CaInMg (P-62m), (10-10) facet, film 6.9 angstroms in thickness by vdW-DF2 -> calculated E_g 0.00 eV
CuF2MnO2 (Cmmm) by hybrid DFT (HSE06) -> calculated E_g 0.00 eV